| Crystal | Space group | System | Theory | Remark | Result |
|---|---|---|---|---|---|
| hydroxylated α-Al2O3(0001), with 15.3 bridging OH per nm² | - | band of the O-H stretch of hydrogen-bonded OH bonded to two Al (2 modes per cell) at the reacting site before the step O-H* + (O)2HfCl2* → (O)3HfCl* + HCl (earlier: HfCl4 binds at O-H and loses Cl as HCl, then the grafted group loses Cl as HCl to another O-H), 1.4 nm² cell | rev-vdW-DF2 | - | mean length of the stretching bonds 0.983 Å |
| NbN/o-Hf0.5Zr0.5O2/NbN stack in short circuit ((001)-oriented Pca2_1 film, N-terminated (111) electrodes) | - | abrupt monodomain MFM stack, ordered alloy of 8 cation layers, rs-NbN strained to the ferroelectric's lattice, P with respect to cubic fluorite | RPBE on r2SCAN+rVV10 geometries | the same calculation in HSE06 missed its lab check; an electrode reconstructed | hole barrier (interface that the polarization points toward) 0.78 eV |
| Mo3Si | Pm-3n | P trapped at a vacancy of Si, P next to 12 Mo | r2SCAN meta-GGA | - | vibrational energy ħω of P in the fixed host (lowest of three modes) 31 meV; vibrational energy ħω of P in the fixed host (middle of three modes) 31 meV; vibrational energy ħω of P in the fixed host (highest of three modes) 31 meV |
| the aqueous cleavage of the Si-Ge bond of SiH2(GeH3)-GeH3 (a cluster model of SiGe) by OH⁻ | - | 6 further explicit waters, etchant at 1 mol/L, associative path | PBE0-D3(BJ)/SMD//B3LYP-D4 | this method missed its lab check | Gibbs energy of the reactant complex relative to the separated reactants (25 °C) 25.7 kJ/mol; Gibbs energy of the first transition state relative to the separated reactants (Si-O forms, 25 °C) 53.1 kJ/mol; Gibbs energy of the first intermediate relative to the separated reactants (adduct, 25 °C) 27.3 kJ/mol; Gibbs energy of the second transition state relative to the separated reactants (Si-Ge breaks, 25 °C) 57.2 kJ/mol; Gibbs energy of the second intermediate relative to the separated reactants (with the bond broken and a new group on the center, 25 °C) 20.9 kJ/mol; Gibbs energy of the third transition state relative to the separated reactants (H transfer, 25 °C) 25.4 kJ/mol |
| a-In–Ga–Zn–O with cation ratio In:Ga:Zn = 2:1:1 | - | Zn atom (bonded to 5 O; to 4 O without the defect; 3.43 Å from the defect) at an O vacancy with one H 2.2 Å away (charge -1; as H on metal; the missing O was bonded to 1 In and 2 Ga; the metals nearest to the vacant site are Ga at 1.0 Å, Ga at 1.8 Å, In at 2.7 Å, In at 3.0 Å and Zn at 3.4 Å) | LAK on r2SCAN geometries | such values missed their lab check; a learned potential made the glass; metals trap two of the electrons, and in HSE06 such forms are almost never as stable as charge +1 | quadrupole coupling C_Q of ⁶⁷Zn -29.1 MHz |
| o-hafnia | Pca21 | O self-interstitial (O_{i}), M_tot = 0 μ_B at q = 0, M_tot = 1 μ_B at q = -1 | DD-r2SCAN | a lower electronic state was found; one charge is never the lowest (negative U); from an extrapolated curve; such barriers missed their lab check, and real ones can be far lower | classical capture barrier from the configuration-coordinate curves (electron capture at charge 0) 0.01 eV; Marcus capture barrier (electron capture at charge 0) 0.00 eV; Marcus capture barrier (hole capture at charge -1) 0.01 eV |
| Cl at the Σ = 9 (114)[1-10] symmetric tilt grain boundary in fcc Rh | - | areal solute density 0.82 atoms/nm² | GGA-PBEsol | the same calculation in r2SCAN missed its lab check | segregation energy from its most stable site in bulk Rh (negative if bound) (most stable site) -0.83 eV |
| Au(111) (clean surface) | - | ordered monolayer of the phosphonic acid C7H9O3P (R-PO(OH)2 → RPO3H* + ½ H2, R = benzyl), areal density 3.43 nm⁻², 1-molecule supercell | BEEF-vdW on rev-vdW-DF2 geometries | not checked against measurements; without the herringbone reconstruction | reaction energy per molecule (from the uncoated surface and the gas, negative if favourable) -0.27 eV; work function of the uncoated surface 5.35 eV |